* open-framework silicon (Si24): LDA energy relative to the I-43m structure 1.71 meV/atom